Simulation summary

crystal, space group, system, method, calculated VBM–CBM gap [eV]
AlCu5, F-43m, at the lattice parameters of Cu5Sn, r2SCAN+SOC, 0.00
MgMoN2, P63/mmc, -, HSE06, 1.27